Within SevenNet-0 (machine-learned potential), CaScSb (space group I4/mmm) is found to have an elastic stiffness coefficient c$_{44}$ of 17.95 GPa, a Poisson's ratio (Voigt–Reuss–Hill average) of 0.336, a longitudinal wave velocity of the polycrystalline aggregate of 4.006 km s⁻¹, a v$_{t}$ (polycrystal) of 1.993 km s⁻¹ and a Debye temperature from elastic constants of 221.3 K. Within DFT-PBEsol, PbAlO$_{3}$ (space group Pm$\bar{3}$m) is found to have an atomic volume of 10.7 Å³ per atom. Within OFR2, the point defect $\mathrm{Al_{Pd}}$[0] (12-fold site) in PtPd$_{2}$Al (space group Fmmm) (32-atom simulation cell, with respect to the elemental phases) (remark: doubtful: it includes the strain energy of another functional's geometry) is found to have an E$_{f}$ of -1.24 eV. The point defect $\mathrm{Sc_{Hf}}$ in Hf$_{2}$Fe$_{3}$Al (space group P6$_{3}$/mmc) (1 in every 12 substituted) was studied in DFT-PBEsol, where its D(E) averaged from about 0.4 eV below to about 0.4 eV above E$_{F}$ equals 0.668 states/eV per atom, its spin polarization P close to the Fermi level equals 3.14 %, its total spin moment per cell equals 19.73 Bohr magnetons and its largest local magnetic moment (spin contribution) equals 1.434 Bohr magnetons.